Relaxed structures from a DFT study of these cases:
- C on O's site with added H near the interface of amorphous Al2O3 on amorphous In3GaZn2O8
- C on O's site near the interface of amorphous Al2O3 on amorphous In3GaZn2O8

They can include metastable forms and reference structures, such as a clean host or a free molecule. Learned potentials proposed many of the starting structures, and made any amorphous part.

A periodic cell (Al52CGa10In30O157Zn20, charge +4), relaxed in r2SCAN:
270
Lattice="11 0 0 0 11 0 0 0 26.1985" pbc="T T T"
O 0.367 10.043 0.246
In 8.31 3.367 0.268
O 7.529 9.336 0.308
In 2.523 3.703 0.49
Zn 3.503 0.259 0.714
O 5.602 7.055 0.685
Zn 6.797 0.07 0.784
O 9.214 5.091 0.866
Ga 5.741 5.138 1.013
In 9.435 9.132 1.049
In 0.053 6.027 1.087
O 5.874 3.066 1.153
In 3.543 7.425 1.187
O 1.379 7.68 1.28
O 3.827 5.18 1.367
Zn 0.018 2.559 1.607
O 3.211 2.023 1.832
O 9.173 2.236 1.781
O 3.25 9.65 1.828
Zn 1.288 9.634 2.036
O 0.887 4.256 2.245
O 9.604 7.348 2.317
O 5.841 10.951 2.543
O 0.742 0.714 2.595
Zn 8.502 5.616 2.563
O 6.602 5.483 2.719
O 8.859 10.396 2.683
In 5.25 2.022 2.801
Ga 2.251 1.486 3.333
Zn 3.988 5.074 3.277
O 4.276 7.206 3.31
Zn 8.833 2.734 3.57
In 4.325 9.598 3.618
Ga 10.282 0.05 3.663
O 0.19 9.364 3.792
O 7.094 1.976 3.926
Ga 10.02 7.819 4.026
O 9.386 4.549 4.067
O 4.641 3.494 4.197
In 7.263 10.713 4.203
O 3.587 0.565 4.26
In 0.534 4.668 4.309
In 6.291 6.81 4.38
O 1.595 2.692 4.58
O 2.583 5.283 4.748
O 10.026 1.526 4.757
O 0.309 6.763 4.797
O 6.02 9.023 4.786
O 8.414 7.339 4.938
Zn 3.189 7.023 5.033
O 3.195 8.87 5.36
Zn 1.31 9.205 5.413
O 8.959 10.173 5.497
In 6.274 2.802 5.688
O 6.695 4.975 5.711
In 3.129 3.596 5.773
O 6.753 0.685 6.138
Zn 0.798 1.671 6.056
In 8.782 5.006 6.06
O 4.913 6.771 6.165
Zn 3.49 0.49 6.256
O 1.592 10.876 6.461
In 8.893 1.052 6.55
O 10.896 4.658 6.63
O 4.436 2.303 6.688
O 8.186 3.072 6.82
Zn 0.043 6.642 6.779
O 0.014 8.648 6.84
In 8.694 8.552 6.79
In 5.051 8.661 6.885
O 1.941 2.88 7.351
Zn 5.68 5.407 7.358
O 9.118 6.602 7.493
O 10.723 1.197 7.638
O 4.383 10.45 7.612
Ga 0.365 10.323 7.8
O 6.971 8.968 7.949
In 6.29 0.19 8.148
In 0.188 3.337 8.497
O 4.104 4.962 8.484
O 8.223 0.851 8.571
In 3.634 2.724 8.762
O 5.799 2.115 8.923
In 7.749 2.961 8.948
O 6.836 4.951 8.934
O 9.951 9.823 8.964
Zn 3.204 6.628 9.078
O 1.704 9.101 9.116
Zn 8.602 5.842 9.198
C 1.579 7.83 9.249
O 4.593 8.108 9.151
O 2.86 0.866 9.487
O 9.478 4.128 9.523
O 0.504 7.349 9.79
In 3.725 10.032 9.751
O 1.778 3.579 9.931
In 6.531 8.436 10.138
Ga 10.047 8.494 10.227
O 5.851 10.523 10.227
O 8.52 7.458 10.338
In 9.257 0.375 10.359
O 10.632 1.888 10.381
In 5.236 4.905 10.384
Zn 1.46 1.564 10.538
O 4.482 3.04 10.849
Zn 5.976 1.532 10.879
O 7.891 1.922 10.995
O 3.371 6.086 11.03
O 6.115 6.53 11.255
In 1.825 4.821 11.587
O 9.963 9.696 11.629
In 9.462 3.153 11.784
O 3.572 9.476 11.868
Zn 7.958 6.46 12.128
O 2.15 1.293 12.322
In 4.472 7.463 12.26
Ga 3.626 2.383 12.366
O 8.011 4.579 12.434
O 0.029 4.406 12.461
O 6.204 8.747 12.461
O 5.115 1.327 12.804
Zn 5.285 10.384 12.826
O 2.98 3.918 13.04
O 10.03 1.493 13.184
O 8.631 7.681 13.432
Ga 9.963 8.974 13.352
Ga 0.818 1.344 13.613
In 2.371 9.336 13.599
O 0.593 8.139 13.676
O 5.705 3.929 14.025
O 3.425 7.493 13.97
Al 0.101 4.258 14.238
Al 7.588 4.27 14.152
Ga 5.954 2.114 14.314
O 7.739 2.471 14.436
Zn 3.911 4.582 14.5
In 7.094 8.596 14.533
O 1.218 10.812 14.509
O 6.24 10.519 14.597
O 0.883 2.772 14.739
O 9.459 4.596 14.801
O 1.244 5.439 14.78
O 9.415 9.957 14.819
Al 0.755 7.082 15.113
In 9.145 1.106 15.19
O 7.262 5.704 15.269
O 3.131 9.445 15.602
O 5.201 1.617 15.933
O 4.024 5.837 15.921
Al 8.952 5.922 15.901
O 10.143 7.258 15.862
Al 3.667 7.698 15.881
O 5.628 7.718 15.867
Al 1.83 10.476 16.241
Al 6.072 0.074 16.27
O 2.949 3.557 16.257
Al 9.719 8.978 16.337
Al 5.771 5.883 16.366
O 1.945 7.143 16.377
Al 1.193 2.608 16.54
Al 2.186 5.254 16.524
O 8.019 8.549 16.576
O 7.76 0.41 16.724
O 10.336 2.012 16.693
O 2.059 1.105 16.808
O 0.281 9.688 16.904
Al 4.454 2.912 16.974
O 0.515 4.248 17.087
O 5.713 4.185 17.146
O 8.837 5.071 17.434
O 5.461 9.86 17.373
Al 9.74 3.507 17.476
Al 6.507 8.294 17.474
O 7.99 2.823 17.859
O 6.623 6.422 17.912
O 3.938 7.761 17.862
Al 7.232 4.406 18.079
O 2.575 10.208 18.154
Al 7.875 1.158 18.333
O 2.463 5.302 18.312
O 4.161 2.019 18.436
Al 4.092 9.406 18.382
Al 0.812 9.557 18.643
Al 2.506 1.079 18.672
O 1.367 2.511 18.729
Al 2.705 6.938 18.85
Al 1.095 4.345 19.03
O 6.436 0.552 19.186
O 1.319 7.96 19.177
O 6.801 8.544 19.234
O 10.123 9.034 19.237
O 9.296 0.797 19.34
O 10.124 3.429 19.254
O 0.78 0.146 19.529
Al 10.845 1.787 19.524
O 0.004 5.686 19.506
Al 7.189 6.803 19.658
O 7.457 4.723 19.835
Al 5.032 1.514 19.926
Al 10.649 7.392 19.919
Al 9.39 5.001 20.018
O 8.893 6.778 20.034
O 4.508 9.345 20.163
Al 6.359 9.962 20.322
Al 9.44 10.275 20.256
O 3.331 0.831 20.359
O 3.427 6.738 20.465
O 1.884 4.221 20.798
O 5.863 2.818 20.916
O 5.918 6.379 20.855
O 7.951 10.151 21.108
O 0.425 1.834 21.247
Al 6.089 4.628 21.27
Al 4.785 7.73 21.269
Al 0.923 0.12 21.417
O 5.527 0.339 21.417
Al 2.936 5.446 21.549
Al 3.768 10.465 21.483
O 0.106 7.392 21.649
O 2.071 9.784 21.575
O 9.715 4.633 21.728
O 10.395 10.323 21.726
Al 1.411 3.022 22.002
O 6.129 8.735 21.98
Al 6.401 1.685 22.225
O 4.348 4.543 22.18
Al 1.692 8.082 22.382
Al 0.129 5.695 22.519
O 3.606 8.153 22.604
O 8.096 2.05 22.673
O 1.897 6.234 22.729
Al 7.564 9.417 22.663
O 7.13 4.7 22.803
O 2.776 2.308 22.934
Al 8.683 3.778 22.872
O 0.678 3.972 23.225
O 3.929 10.813 23.325
Al 10.48 9.928 23.429
O 0.936 0.366 23.457
Al 4.119 3.338 23.463
O 9.011 8.781 23.491
O 5.557 2.291 23.677
O 7.029 10.859 23.678
Al 2.591 0.791 23.855
O 0.775 8.745 23.891
O 10.161 5.847 24.011
Al 8.316 1.112 24.219
Al 6.562 5.617 24.23
O 5.016 6.314 24.189
Al 4.111 7.764 24.23
Al 5.359 10.64 24.351
O 9.272 3.381 24.516
Al 9.318 7.283 24.453
O 9.771 0.192 24.613
Al 10.953 4.021 24.801
O 7.602 6.962 24.841
O 5.356 8.952 24.851
O 3.986 3.314 25.247
Al 0.444 0.655 25.355
O 2.829 7.983 25.429
O 2.267 0.673 25.55
Al 5.635 2.492 25.582
O 6.572 4.447 25.578
Al 1.065 8.411 25.648
O 7.406 1.638 25.666
O 5.136 0.625 25.849
O 1.092 4.951 25.819
Al 6.549 8.051 25.809
O 0.348 2.409 25.855
O 10.303 7.731 25.873

A periodic cell (Al52CGa10In30O157Zn20, charge +4), relaxed in r2SCAN:
270
Lattice="11 0 0 0 11 0 0 0 26.1985" pbc="T T T"
O 0.362 10.094 0.246
In 8.291 3.478 0.325
O 7.525 9.403 0.298
In 2.482 3.741 0.506
Zn 3.526 0.28 0.727
O 5.583 7.096 0.678
Zn 6.836 0.137 0.819
Ga 5.712 5.183 1.04
O 9.205 5.168 1.034
In 9.417 9.169 1.076
O 5.904 3.125 1.163
In 3.518 7.454 1.156
O 1.369 7.743 1.241
In 0.059 6.087 1.299
O 3.811 5.2 1.394
Zn 10.997 2.535 1.586
O 3.24 2.02 1.841
O 9.149 2.253 1.761
O 3.23 9.681 1.812
Zn 1.277 9.662 2.035
O 0.969 4.131 2.219
O 9.514 7.517 2.411
O 5.784 10.966 2.534
O 0.717 0.804 2.554
O 8.803 10.506 2.638
Zn 8.443 5.805 2.694
In 5.256 2.048 2.774
O 6.526 5.524 2.757
Ga 2.248 1.504 3.32
Zn 3.899 5.054 3.314
O 4.068 7.26 3.284
Zn 8.787 2.727 3.55
Ga 10.267 0.09 3.576
In 4.216 9.563 3.644
O 0.233 9.472 3.791
O 7.073 1.949 3.929
O 0.598 6.646 3.853
O 9.402 4.5 4.069
Ga 10.171 7.811 4.141
O 4.576 3.438 4.198
In 7.19 10.684 4.161
O 3.465 0.485 4.296
In 0.543 4.585 4.26
In 6.117 6.759 4.431
Zn 2.418 7.161 4.472
O 1.605 2.679 4.614
O 9.971 1.47 4.777
O 2.577 5.271 4.814
O 8.328 7.093 4.846
O 5.91 8.994 4.787
O 2.977 8.776 5.389
O 8.809 10.093 5.479
Zn 1.119 9.361 5.627
In 6.208 2.713 5.696
O 6.602 4.814 5.726
In 3.122 3.626 5.823
Zn 0.636 1.767 5.982
In 8.684 4.933 6.008
O 6.652 0.628 6.122
O 10.672 8.105 6.077
Zn 3.386 0.497 6.253
O 5.01 6.709 6.253
In 8.839 0.925 6.558
O 10.844 4.696 6.612
In 8.419 8.375 6.581
O 1.45 10.985 6.586
O 4.346 2.239 6.708
O 8.148 2.964 6.821
In 4.743 8.586 6.835
Zn 10.838 6.532 7.136
O 1.92 2.946 7.428
Zn 5.716 5.352 7.406
O 8.842 6.499 7.501
O 10.62 1.561 7.645
O 4.179 10.395 7.654
O 6.819 8.918 7.891
In 6.167 0.071 8.086
Ga 0.698 0.145 8.296
In 0.163 3.487 8.538
O 4.112 4.875 8.524
O 8.147 0.659 8.557
In 3.575 2.753 8.759
O 10.345 9.953 8.839
O 5.723 1.998 8.886
In 7.712 2.844 8.906
O 6.773 4.8 9.011
Zn 3.185 6.483 9.078
O 0.253 7.086 9.19
O 4.461 8.046 9.166
Zn 8.471 5.791 9.258
C 1.5 7.528 9.28
O 2.194 0.533 9.377
O 9.395 4.095 9.544
In 3.551 9.918 9.797
O 1.613 8.632 9.862
O 1.757 3.64 10.036
In 6.473 8.388 10.015
Ga 10.135 8.511 9.99
O 8.529 7.535 10.214
O 5.682 10.455 10.187
In 9.212 0.271 10.32
O 10.549 1.794 10.337
In 5.195 4.818 10.457
Zn 1.373 1.797 10.724
Zn 5.914 1.406 10.819
O 4.406 2.896 10.808
O 7.813 1.811 10.957
O 3.375 6.035 11.085
O 6.121 6.511 11.182
O 9.922 9.624 11.486
In 9.339 3.034 11.738
In 1.8 4.892 11.855
O 3.625 9.518 11.925
Zn 7.954 6.488 12.057
In 4.492 7.468 12.228
O 2.195 1.245 12.341
Ga 3.67 2.326 12.424
O 0.048 3.927 12.355
O 8.02 4.593 12.411
O 6.241 8.706 12.458
O 5.171 1.296 12.827
Zn 5.347 10.35 12.835
O 3.136 3.891 13.073
O 10.053 1.382 13.216
Ga 9.961 8.994 13.243
O 8.671 7.662 13.377
Ga 0.841 1.349 13.635
O 0.632 8.274 13.575
In 2.425 9.382 13.629
O 1.095 5.585 13.924
O 5.781 3.907 14.041
O 3.491 7.502 13.966
Al 0.066 4.192 14.109
Al 7.637 4.271 14.137
Ga 6.034 2.088 14.313
O 7.815 2.457 14.402
Zn 4.015 4.565 14.547
In 7.138 8.55 14.515
O 6.305 10.489 14.609
O 1.315 10.868 14.568
O 0.98 2.819 14.715
O 9.487 4.576 14.773
Al 0.791 7.017 14.84
O 9.46 9.929 14.768
In 9.196 1.072 15.198
O 7.318 5.721 15.247
O 10.235 7.229 15.724
O 3.111 9.372 15.656
O 5.282 1.601 15.941
Al 9.016 5.934 15.857
Al 3.685 7.64 15.86
O 5.683 7.713 15.888
O 4.12 5.811 15.972
O 1.946 6.877 16.136
Al 6.139 0.052 16.28
O 3.051 3.554 16.28
Al 9.818 8.932 16.25
Al 1.875 10.486 16.286
Al 5.863 5.891 16.38
Al 1.258 2.63 16.511
O 8.122 8.495 16.553
O 7.825 0.402 16.738
O 10.412 2.055 16.664
Al 2.343 5.199 16.698
O 2.107 1.128 16.836
O 0.319 9.682 16.915
Al 4.562 2.893 16.992
O 0.642 4.316 16.96
O 5.806 4.18 17.152
Al 9.81 3.54 17.447
O 8.907 5.096 17.399
O 5.513 9.835 17.373
Al 6.609 8.3 17.469
O 3.865 7.749 17.837
O 8.076 2.84 17.852
O 6.687 6.431 17.926
Al 7.316 4.421 18.087
O 2.615 10.228 18.167
Al 7.927 1.18 18.339
O 2.528 5.308 18.439
Al 4.121 9.39 18.36
O 4.219 2.035 18.455
Al 2.55 1.108 18.698
O 1.427 2.568 18.739
Al 0.84 9.591 18.666
Al 2.737 6.96 18.952
Al 1.132 4.362 19.137
O 6.48 0.574 19.173
O 10.214 3.482 19.223
O 1.343 7.979 19.164
O 6.861 8.561 19.23
O 9.347 0.84 19.349
O 10.17 9.076 19.282
O 0.832 0.196 19.532
Al 10.898 1.821 19.527
O 0.041 5.726 19.503
Al 7.233 6.82 19.677
O 7.524 4.739 19.84
Al 10.68 7.429 19.936
Al 5.08 1.527 19.952
Al 9.436 5.033 20.041
O 8.935 6.806 20.054
O 4.546 9.348 20.146
Al 6.394 9.979 20.315
Al 9.471 10.32 20.277
O 3.372 0.853 20.374
O 3.458 6.767 20.539
O 5.912 2.835 20.939
O 1.881 4.275 20.879
O 5.949 6.391 20.851
O 7.976 10.2 21.112
O 0.453 1.885 21.253
Al 6.12 4.643 21.298
Al 4.833 7.753 21.305
Al 0.953 0.168 21.449
O 5.566 0.355 21.41
Al 3.796 10.47 21.49
Al 2.964 5.481 21.63
O 2.087 9.814 21.565
O 9.77 4.648 21.738
O 0.159 7.416 21.653
O 10.421 10.375 21.741
O 6.178 8.76 21.973
Al 1.403 3.061 22.073
O 4.379 4.56 22.201
Al 6.443 1.693 22.263
Al 1.716 8.137 22.412
Al 0.159 5.746 22.562
O 3.639 8.242 22.604
O 8.131 2.123 22.709
Al 7.585 9.482 22.676
O 7.162 4.761 22.82
O 1.933 6.293 22.796
Al 8.719 3.852 22.918
O 2.789 2.353 22.96
O 0.697 4.034 23.293
O 3.962 10.865 23.323
O 0.971 0.409 23.443
Al 10.489 9.981 23.447
Al 4.138 3.367 23.495
O 9.02 8.843 23.504
O 5.574 2.327 23.695
O 7.041 10.945 23.666
Al 2.62 0.826 23.867
O 0.775 8.791 23.899
O 10.13 5.909 23.998
O 5.025 6.378 24.136
Al 6.568 5.68 24.241
Al 4.124 7.828 24.233
Al 8.346 1.195 24.257
Al 5.379 10.702 24.374
Al 9.313 7.345 24.483
O 9.8 0.263 24.611
O 9.28 3.462 24.577
Al 10.96 4.095 24.867
O 7.597 7.024 24.858
O 5.371 9.009 24.851
O 3.989 3.357 25.274
Al 0.473 0.693 25.372
O 2.827 8.027 25.407
O 2.291 0.687 25.554
Al 5.65 2.537 25.603
O 6.564 4.52 25.592
O 7.422 1.713 25.689
Al 1.044 8.431 25.662
O 0.405 2.459 25.841
Al 6.548 8.11 25.831
O 5.156 0.68 25.866
O 1.036 5.057 25.906
O 10.283 7.782 25.897

A periodic cell (Al52CGa10In30O157Zn20, charge +4), relaxed in r2SCAN:
270
Lattice="11 0 0 0 11 0 0 0 26.1985" pbc="T T T"
O 0.314 10.083 0.244
O 7.532 9.434 0.311
In 8.254 3.446 0.417
Zn 3.572 0.218 0.715
In 2.564 3.633 0.691
O 5.561 7.109 0.701
Zn 6.841 0.181 0.793
O 9.227 5.088 1.108
Ga 5.721 5.199 1.087
In 9.414 9.174 1.105
O 5.967 3.116 1.205
In 10.959 6.215 1.246
In 3.491 7.419 1.16
O 1.347 7.789 1.192
O 3.833 5.157 1.483
Zn 0.002 2.154 1.63
O 3.383 1.874 1.836
O 9.141 2.155 1.77
O 3.289 9.602 1.778
Zn 1.334 9.705 2.049
O 9.482 7.479 2.387
O 1.306 3.352 2.498
O 5.869 10.951 2.526
O 0.818 0.596 2.738
O 8.898 10.441 2.732
In 5.305 2.012 2.836
O 6.559 5.529 2.801
Zn 8.49 5.671 2.783
O 4.09 7.193 3.259
Ga 2.264 1.686 3.356
Zn 4.048 5.032 3.452
O 0.636 6.365 3.529
Zn 8.894 2.581 3.596
In 4.265 9.572 3.61
O 0.299 9.235 3.809
Ga 10.337 10.859 3.797
O 7.144 1.873 3.989
O 9.497 4.377 4.083
Ga 10.273 7.575 4.103
In 7.275 10.627 4.181
O 3.526 0.493 4.28
O 4.638 3.4 4.283
In 0.651 4.378 4.305
Zn 2.429 7.049 4.339
In 6.284 6.799 4.471
O 5.972 8.992 4.725
O 10.071 1.384 4.838
O 2.588 5.218 4.908
O 8.487 7.009 4.895
O 1.781 2.594 4.965
O 3.09 8.648 5.315
O 8.999 10.028 5.51
Zn 1.242 9.123 5.584
In 6.261 2.685 5.715
O 6.766 4.734 5.819
Zn 0.738 1.504 6.05
In 8.844 4.856 6.044
O 10.931 7.713 5.979
Zn 3.502 0.513 6.22
O 6.808 0.578 6.207
In 3.128 3.776 6.229
O 5.243 6.7 6.269
In 8.916 0.852 6.637
O 10.944 4.492 6.625
O 1.538 10.732 6.567
In 8.779 8.315 6.709
O 4.44 2.227 6.754
In 4.728 8.548 6.782
O 8.292 2.879 6.908
Zn 0.083 6.361 7.386
Zn 5.849 5.308 7.462
O 9.007 6.386 7.56
O 4.309 10.407 7.645
O 10.728 1.215 7.695
O 6.921 8.811 7.779
O 2.068 2.793 7.899
O 4.037 4.778 8.068
Ga 0.523 10.531 8.116
In 6.374 10.914 8.134
O 10.161 9.241 8.365
In 0.161 3.253 8.515
O 8.356 0.563 8.814
In 4.001 2.702 8.841
In 7.786 2.786 8.936
O 5.933 1.818 9.015
O 4.369 7.985 9.029
O 6.796 4.725 9.185
Zn 8.505 5.715 9.271
Zn 3.679 6.14 9.348
C 0.596 6.203 9.358
O 9.46 4.017 9.585
O 1.522 10.19 9.598
O 1.127 5.11 9.755
In 6.428 8.19 9.754
In 3.648 9.995 9.757
Ga 10.034 8.44 10.005
O 3.454 1.147 10.201
O 8.441 7.467 10.237
O 5.87 10.22 10.191
O 0.278 7.039 10.302
O 10.87 1.901 10.36
Zn 1.499 0.909 10.538
In 9.318 0.511 10.732
Zn 6.036 1.155 10.845
O 4.482 3.431 10.784
O 7.851 2.054 11.089
O 3.144 6.357 11.155
O 6.024 6.581 11.167
In 6.087 4.495 11.307
O 9.916 9.637 11.447
In 9.505 3.28 11.679
O 3.66 9.549 11.907
Ga 3.553 2.245 11.963
In 1.734 5.23 12.093
Zn 7.822 6.862 12.089
O 7.931 4.779 12.332
In 4.447 7.524 12.276
O 2.115 1.082 12.374
O 5.149 1.331 12.635
O 0 4.225 12.562
O 6.193 8.643 12.72
O 2.957 3.725 12.927
Zn 5.301 10.348 12.854
O 9.956 1.322 12.989
Ga 9.975 9.051 13.266
Ga 0.752 1.338 13.54
O 8.694 7.742 13.484
O 0.619 8.302 13.577
In 2.384 9.517 13.572
O 5.753 3.983 13.696
O 3.351 7.608 13.969
Ga 5.969 2.122 14.146
Al 7.626 4.367 14.114
O 1.239 5.616 14.203
O 7.747 2.559 14.37
Al 0.084 4.291 14.398
Zn 3.874 4.455 14.397
In 7.122 8.694 14.593
O 6.3 10.683 14.576
O 1.132 10.864 14.566
O 0.833 2.73 14.669
O 9.388 4.701 14.726
O 9.395 10.005 14.777
Al 0.8 7.147 14.926
In 9.119 1.139 15.147
O 7.217 5.773 15.218
O 3.092 9.498 15.622
O 5.227 1.744 15.828
O 4.039 5.832 15.79
Al 8.93 6.053 15.832
O 10.206 7.313 15.757
Al 3.636 7.735 15.816
O 5.61 7.783 15.894
O 2.974 3.596 16.199
O 1.926 7.05 16.248
Al 6.07 0.193 16.261
Al 5.752 5.959 16.333
Al 9.771 9.009 16.278
Al 1.801 10.544 16.251
Al 1.184 2.663 16.458
O 0.522 4.405 16.542
O 10.308 2.113 16.646
Al 2.257 5.274 16.56
O 8.069 8.543 16.572
O 7.767 0.5 16.715
O 2.039 1.177 16.817
Al 4.489 2.974 16.937
O 0.271 9.746 16.924
O 5.721 4.264 17.107
O 5.466 9.931 17.334
Al 9.699 3.606 17.403
O 8.841 5.182 17.359
Al 6.522 8.354 17.466
O 7.988 2.939 17.839
O 3.868 7.799 17.828
O 6.619 6.477 17.904
Al 7.234 4.537 18.061
O 2.574 10.291 18.154
Al 7.884 1.271 18.319
O 2.411 5.338 18.335
Al 4.078 9.457 18.33
O 4.185 2.1 18.403
O 1.374 2.688 18.648
Al 2.506 1.181 18.665
Al 0.823 9.664 18.665
Al 2.682 6.993 18.884
O 6.438 0.655 19.135
O 10.182 3.567 19.152
Al 1.14 4.425 19.248
O 1.316 8.044 19.154
O 6.797 8.614 19.215
O 9.31 0.926 19.324
O 10.147 9.151 19.271
O 0.809 0.295 19.504
Al 10.86 1.905 19.499
O 0.029 5.787 19.496
Al 7.197 6.874 19.669
O 7.493 4.834 19.819
Al 5.057 1.629 19.932
Al 10.658 7.498 19.928
Al 9.406 5.096 20.013
O 8.913 6.873 20.024
O 4.498 9.43 20.118
Al 9.439 10.402 20.249
O 3.335 0.963 20.344
Al 6.348 10.06 20.287
O 3.406 6.788 20.489
O 5.894 2.924 20.936
O 1.867 4.321 20.933
O 5.915 6.462 20.855
O 7.941 10.257 21.067
O 0.446 1.978 21.219
Al 6.107 4.718 21.334
Al 4.779 7.822 21.261
O 5.545 0.456 21.368
Al 3.777 10.58 21.444
Al 0.936 0.252 21.455
O 2.075 9.884 21.539
O 0.124 7.489 21.649
O 9.819 4.653 21.675
Al 2.943 5.557 21.665
O 10.395 10.454 21.709
O 6.107 8.858 21.945
Al 1.359 3.115 22.143
O 4.356 4.635 22.233
Al 6.458 1.775 22.274
Al 1.684 8.197 22.398
Al 0.084 5.794 22.574
O 3.591 8.22 22.59
Al 7.524 9.572 22.641
O 8.135 2.281 22.71
O 7.167 4.867 22.845
O 1.85 6.326 22.812
O 2.777 2.433 23.004
Al 8.79 4.06 23.012
O 3.974 10.911 23.271
O 0.993 0.507 23.387
O 0.637 4.058 23.4
Al 10.398 9.979 23.389
Al 4.128 3.444 23.542
O 8.941 8.874 23.456
O 7.027 0.056 23.601
O 5.567 2.413 23.699
O 9.823 5.909 23.825
Al 2.645 0.866 23.858
O 0.738 8.872 23.88
Al 8.424 1.367 24.242
O 4.972 6.386 24.18
Al 4.106 7.857 24.227
Al 6.53 5.722 24.288
Al 5.388 10.747 24.336
Al 9.207 7.383 24.448
O 9.797 0.274 24.543
O 9.311 3.37 24.645
O 5.358 9.05 24.836
O 7.53 7.078 24.904
Al 0.037 3.803 25.023
Al 0.498 0.573 25.307
O 3.976 3.36 25.328
O 2.796 8.024 25.381
O 2.316 0.526 25.515
Al 5.654 2.556 25.618
O 6.559 4.545 25.624
Al 1.033 8.475 25.642
O 7.424 1.731 25.679
O 5.165 0.702 25.831
O 10.263 7.76 25.832
O 0.432 2.262 25.889
Al 6.506 8.163 25.874
O 0.948 4.846 26.153
